First-principles data

## CaMg2SbAs [#156], evaluated at temperature T = 600 K
r²SCAN+rVV10 results
frequency below which phonons contribute 50% of κL: 53 cm^-1
frequency below which phonons contribute 90% of κL: 121 cm^-1

## demartinite (K2SiF6)
DFT (r2SCAN) results
one-dimensional r.m.s. amplitude of vibration of potassium atoms at 0 K: 0.062 Å
one-dimensional r.m.s. amplitude of vibration of silicon atoms at 0 K: 0.048 Å
one-dimensional r.m.s. amplitude of vibration of fluorine atoms at 0 K: 0.068 Å

## Eu2GeOsO8 [#5], evaluated at temperature T = 300 K
DFT (r2SCAN) results
frequency below which phonons contribute 50% of κL: 53 cm^-1
frequency below which phonons contribute 90% of κL: 127 cm^-1

## Cu2HgGeSe2S2 [Fmm2], holes
r²SCAN + SOC results
remark: The undoped crystal's own electrons and holes change the coefficient by 10 μV/K or more up to 10¹⁸ per cm³ at 300 K, up to 10¹⁹ at 600 K and up to 10²⁰ at 900 K, and the second set's often at heavier doping and lower temperature too. Those values, of which some even have their sign reversed, hang on the gap, and on giving electrons and holes the same relaxation time. r2SCAN usually makes a gap too narrow. HSE06 gives these bands a gap of 0.81 eV
largest ratio of power factor to scattering time at room temperature: 16 ×10¹⁰ W/(m K² s)
largest ratio of power factor to scattering time at 600 K: 45 ×10¹⁰ W/(m K² s)
largest ratio of power factor to scattering time at 900 K: 71 ×10¹⁰ W/(m K² s)

## Cs2PdH4 [#136], p-type conduction
r²SCAN + SOC results
remark: The holes are so heavy that they may hop rather than move in bands, which the calculation assumes
Seebeck coefficient at room temperature and a carrier concentration of 1e+18 cm⁻³: 800 μV/K
Seebeck coefficient at room temperature and a carrier concentration of 1e+19 cm⁻³: 601 μV/K
Seebeck coefficient at room temperature and a carrier concentration of 1e+20 cm⁻³: 403 μV/K
Seebeck coefficient at room temperature and a carrier concentration of 1e+21 cm⁻³: 205 μV/K

## Si2Te [#63], evaluated at temperature T = 600 K
r²SCAN+rVV10 results
lattice thermal conductivity along the a axis within a single 100 nm grain: 9.3 W/(m·K)
phonon thermal conductivity in the b direction inside one 100 nm grain: 0.44 W/(m·K)
lattice thermal conductivity κL of an individual 100 nm crystallite along the c axis: 6.0 W/(m·K)

## CaFe2O4-type SrSc2O4, electrons in the conduction band
r²SCAN + SOC results
Seebeck coefficient at 600 K and a carrier concentration of 1e+18 cm⁻³: -584 μV/K
Seebeck coefficient at 600 K and a carrier concentration of 1e+19 cm⁻³: -387 μV/K
Seebeck coefficient at 600 K and a carrier concentration of 1e+20 cm⁻³: -199 μV/K
Seebeck coefficient at 600 K and a carrier concentration of 1e+21 cm⁻³: -61 μV/K

## SnO [Pca21]
r²SCAN and r²SCAN+rVV10 results
remark: signs depend on the cell's orientation
ionic contribution to the electro-optic coefficient r23: -1.48 pm/V
ionic contribution to the electro-optic coefficient r33: -0.40 pm/V
ionic contribution to the electro-optic coefficient r13: -0.97 pm/V
ionic contribution to the electro-optic coefficient r42: -0.34 pm/V
ionic contribution to the electro-optic coefficient r51: -0.44 pm/V

## P2S7 [#2], electrons in the conduction band
HSE06 + SOC results
largest ratio of power factor to scattering time at room temperature: 6.0 ×10¹⁰ W/(m K² s)
largest ratio of power factor to scattering time at 600 K: 13 ×10¹⁰ W/(m K² s)
largest ratio of power factor to scattering time at 900 K: 20 ×10¹⁰ W/(m K² s)

## FeRuO4 [#14], evaluated at temperature T = 300 K
r²SCAN+U results
lattice thermal conductivity along the a axis within a single 100 nm grain: 9.3 W/(m·K)
phonon thermal conductivity in the b direction inside one 100 nm grain: 9.4 W/(m·K)
lattice thermal conductivity κL of an individual 100 nm crystallite along the c axis: 10 W/(m·K)

## BaYSe2F [#123]
hybrid DFT (HSE06) results
electronic dielectric constant: 4.92
refraction index: 2.22
Δn: 0.299
R (below Eg): 0.143
electronic polarisability: 18.1 Å³ per formula unit

## Li2TeO4 [#91], evaluated at temperature T = 600 K
DFT (r2SCAN) results
median free path ℓ of the phonons that carry heat: 18 nm
median speed of heat-carrying phonons: 2.8 km s⁻¹
median lifetime of heat-carrying phonons: 5.5 ps

## NiPd3Si4 [P21/m]
DFT (r2SCAN) results
remark: without LO-TO splitting
highest-frequency Γ mode without LO–TO splitting: 408 cm^-1

## Ge2SiO6 [#15], p-type conduction
r²SCAN + SOC results
Seebeck coefficient at 900 K and a carrier concentration of 1e+18 cm⁻³: 819 μV/K
Seebeck coefficient at 900 K and a carrier concentration of 1e+19 cm⁻³: 620 μV/K
Seebeck coefficient at 900 K and a carrier concentration of 1e+20 cm⁻³: 422 μV/K
Seebeck coefficient at 900 K and a carrier concentration of 1e+21 cm⁻³: 220 μV/K

## NiO2 [#166], electrons in the conduction band
HSE06 + SOC results
Seebeck coefficient at 600 K and a carrier concentration of 1e+18 cm⁻³: -733 μV/K
Seebeck coefficient at 600 K and a carrier concentration of 1e+19 cm⁻³: -535 μV/K
Seebeck coefficient at 600 K and a carrier concentration of 1e+20 cm⁻³: -338 μV/K
Seebeck coefficient at 600 K and a carrier concentration of 1e+21 cm⁻³: -156 μV/K

## full-Heusler Co2MnGe, evaluated at temperature T = 600 K
DFT (r2SCAN) results
remark: metallic, and in good metals electrons carry most of the heat; by PBEsol, their part is 67 W/(m K) at 300 K; the lattice part leaves out scattering by electrons, so may be too high
phonon thermal conductivity (κph): 14 W/(m·K)
κL (isotopically pure): 15 W/(m·K)
lattice contribution to the thermal conductivity with 100 nm grains: 12 W/(m·K)
lattice contribution to the thermal diffusivity: 4.1 mm²/s
heat capacity at constant volume (Cv): 3.52 MJ/(m³ K)
heat-capacity-weighted anharmonic phonon linewidth as a percentage of frequency: 0.91